MS-PBEl gives NiAl in C2/m (remark: doubtful: it includes the strain energy of another functional's geometry) an energy relative to the CsCl-type phase of 96.58 meV atom⁻¹.